DFT results

| compound | space group | case | method | remark | result |
|---|---|---|---|---|---|
| Tl4C2SeS5 | C2, monoclinic | - | revPBE0 | doubtful: it includes the strain energy of another functional's geometry | ΔH_mix relative to Tl2CS3 (C2/c) and Tl2CSe3 (C2/c) -3.020 meV per atom |
| Zr5P2Se4 | C2/m, monoclinic | Pb-on-Zr substitution (site 1 of 3), 1 of 15 replaced | r2SCAN+D3(BJ) | - | cell parameter a 6.439 Å; cell length b 3.717 Å; c-axis lattice parameter 19.59 Å; average distance from the dopant site to its 6 nearest neighbors 2.945 Å; relative change in mean atomic volume 2.494 % |
| InBNP | Cm, monoclinic | - | r²SCAN | - | shortest interatomic contact 1.434 Å |
| Zr2ZnN | P63/mmc | neutral Zn vacancy, 32-atom cell, from the pure elements | r2SCAN+SOC | doubtful: it includes the strain energy of another functional's geometry | formation enthalpy 2.19 eV |
| SrCuNiF6 (strontium copper nickel fluoride) | C2, monoclinic | - | MACE-MPA-0 (machine-learned potential) | - | arithmetic mean of the Voigt and Reuss shear moduli 24.56 GPa; Hill-averaged Young's modulus 64.24 GPa; VRH Poisson's ratio 0.308; polycrystalline P-wave velocity 4.659 km s⁻¹; polycrystalline shear wave velocity 2.456 km s⁻¹; elastic Debye temperature θD 333.9 K |
| NaC2O2 | P21/c | neutral Na vacancy, 40-atom cell, from the pure elements | HSE | doubtful: it includes the strain energy of another functional's geometry | formation enthalpy 4.27 eV |
| FeCo3Ga2 | P4/mmm | - | PET-OMat-S (machine-learned potential) | - | volume 11.9 Å³/atom |
| MgZn3Se4 (magnesium zinc selenide) | P-43m, cubic | neutral Mg-site vacancy, simulation box of 32 atoms | TM | doubtful: the moment doesn't fit the electron count, so bands are partly filled on this k-mesh | total magnetic moment per cell 0.888 Bohr magnetons; maximum local spin moment 0.098 Bohr magnetons |
| Mg-In-Sn-Bi compound MgInSnBi | P4mm, tetragonal | (110) facet, 12.2 Å slab | r²SCAN | - | mean NN distance 3.082 Å; slab thickness between the outermost nuclei 9.740 Å; shortest interatomic contact 2.952 Å |
| Fe-Co-Ga compound FeCoGa | I4mm, tetragonal | (100) facet, 7.1 Å slab | r²SCAN | - | magnetization M 1.54 μB/atom |
| Fe2Pd6Ag | C2/m | - | HSE12s | - | theoretical energy band gap 0.00 eV |
| Al3B3P4As2 | Cm, monoclinic | neutral As-site vacancy (4-fold site), pure-element reservoirs, 48-atom supercell | r²SCAN | - | formation enthalpy 1.35 eV |
| CaPt2AlSi (calcium platinum aluminum silicide) | P4/nmm, tetragonal | neutral Pt-site vacancy (4-fold site), pure-element reservoirs, 30-atom supercell | SOGGA | doubtful: it includes the strain energy of another functional's geometry | formation enthalpy 2.10 eV |
| LaCoC (lanthanum cobalt carbide) | P4_2/mmc, tetragonal | Gd-on-La substitution, 1 of 8 replaced | GGA-PBEsol | - | energy of substitution -0.31 eV |
| Bi3TaO7 (bismuth tantalum oxide) | C222_1, orthorhombic | Mo-on-Ta substitution, 1 of 4 replaced | GGA-PBEsol | - | energy of substitution 3.71 eV |
| η-carbide-type Ti4Cu2O | - | Ni-on-Cu substitution, 1 of 8 replaced | HSE | - | energy of substitution -0.92 eV |
| Cd4ZnS4Se | Imm2 | (010) surface, 6.1 Å film | vdW-DF-C09 | doubtful: it includes the strain energy of another functional's geometry | surface energy σ 0.65 J/m^2 |
| CrRh2Se4 (chromium rhodium selenide) | P-1, triclinic | Mn-on-Rh substitution, 1 of 8 replaced | r²SCAN | - | average DOS within approximately ±0.4 eV of the Fermi level 0.334 states/eV per atom; degree of spin polarisation around EF 2.64 %; total magnetic moment per cell 4.696 Bohr magnetons; maximum local spin moment 4.221 Bohr magnetons |
| Sr-Nb-Ir-Al compound SrNbIr2Al | I-4m2, tetragonal | Zr-on-Nb substitution, 1 of 5 replaced | GGA-PBEsol | - | average DOS within approximately ±0.4 eV of the Fermi level 0.750 states/eV per atom |
| Au-In-Sn compound Au2In3Sn | P-4m2, tetragonal | neutral In-site vacancy (site 1 of 3), pure-element reservoirs, 24-atom supercell | GGA-PBEsol | doubtful | formation enthalpy 0.77 eV |
| Ca-Y-Pt compound CaYPt2 | P4/mmm, tetragonal | neutral Pt-on-Y antisite defect, pure-element reservoirs, 32-atom supercell | GGA-PBEsol | - | formation enthalpy 2.57 eV |
| MgIn2Se4 | Fd-3m | Sb substituting for Se, 3.12% Sb | r²SCAN | - | total magnetic moment per cell 1 Bohr magnetons; maximum local spin moment 0.306 Bohr magnetons |
| VPd5Au2 | I4/mmm | - | HSE | doubtful: a missing or small moment may come from starting with too little spin, or none | average DOS within approximately ±0.4 eV of the Fermi level 0.450 states/eV per atom |
| FeCoPt6 | Fm-3m | - | HISS | - | magnetization M 1.12 μB/atom |
| ZnInGeAs3 | Cm, monoclinic | - | MACE-MPA-0 (machine-learned potential) | - | lowest zone-centre optic mode frequency (negative when imaginary) 59.45 cm-1 |
| Mg-La-Pt-Ag compound Mg4La2PtAg | Amm2, orthorhombic | (110) facet, 7.8 Å slab | HSEsol | - | work function Φ 3.48 eV |
| ZnCd5S5Se | P2 | - | Stillinger-Weber (force field) | - | volume 24.4 Å³/atom |
| ScAgSn2Se4 (scandium silver tin selenide) | P2/m, monoclinic | Mn-on-Ag substitution, 1 of 4 replaced | PBEsol+DMFT | - | largest paramagnetic-state d-shell local moment at long times 4.792 Bohr magnetons; largest instantaneous d-electron local moment 4.815 Bohr magnetons |
| Sr-Cu-Al compound Sr2Cu3Al6 | - | (10-10) thin film, thickness ≈ 13 Å, indices referred to the ordered cell, Ag substituted for the outermost Cu | GGA-PBEsol | - | mean NN distance 2.613 Å; thickness excluding van der Waals radii 11.73 Å; substituent–host nearest-neighbor distance in the film 2.492 Å |
| Pt-Au-Cu compound Pt9AuCu2 | P4/mmm, tetragonal | - | HSE | - | average DOS within approximately ±0.4 eV of the Fermi level 0.608 states/eV per atom |
| B2PN | Amm2, orthorhombic | - | RPA@r2SCAN | - | ΔH_mix relative to BN (Fmm2) and BP (Fmm2) 421.0 meV per atom |
| UTcC2 (uranium technetium carbide) | Pnma, orthorhombic | (001) facet, 16.4 Å slab | rVV10+SOC | - | work function Φ 4.85 eV |